clean Ru(0001) surface after uptake of 4.0 Br atoms/nm², surface area of 0.76 nm² per cell by r2SCAN+rVV10 → ⟨Q_Bader⟩ for added Br bound to 3 Ru at an fcc site -0.38 e, ⟨d(Br–Ru)⟩ for added Br with 3-fold Ru coordination in an fcc hollow 2.604 Å
the δ-Ni2Si(010) / 4 atomic planes of hcp Ru(0001) / δ-Ni2Si(010) junction, listed from the bottom up, matched at 2:11:2 surface cells, strained by up to 2.3%, each crystal's close-packed rows turned from the last one's by 1° then 1° by PBEsol + Landauer transport (remark: the same calculation in r2SCAN missed its lab check on sharp joins of pure metals; an idealized interface) → resistance-area product 2.26 fΩ m², 1 − T̄ (T̄ = mean electron transmission probability) 60.0 %, area-normalized Landauer conductance 0.2660 ×10¹⁵ S/m²
a-InGaZnO (In:Ga:Zn = 3:1:2), O atom (bonded to 1 In and 3 Zn; to 2 In and 2 Zn without the defect; 3.75 Å from the defect) at interstitial H (charge +1; as a hydroxyl; nearest metals Zn at 2.2 Å, Ga at 2.5 Å, Ga at 2.8 Å, Zn at 2.8 Å and In at 3.0 Å) by r2SCAN (remark: not checked against measurements; a learned potential made the glass; without the cell's charged background, about 0.2 eV higher per unit of positive charge; with the core hole its sign may differ) → initial-state oxygen 1s core-electron binding energy minus its mean value in the film without defects 0.58 eV, change in the atom's initial-state O 1s binding energy on introducing the defect 0.33 eV
the aqueous oxidation of the Ge-H bond of GeH(SiH3)2-H (a cluster model of SiGe) by H2O2, 3 further explicit waters, etchant at 1 mol/L, one-step oxidation by B3LYP-D4/C-PCM (remark: this method missed its lab check; B3LYP-D4 and ωB97M-V disagree, so the saddle may be misplaced; ωB97M-V's barriers for Ge and SiGe are far above those from measured etch rates) → free energy rise between the two structures that determine the ωB97M-V barrier (25 °C) 117.4 kJ/mol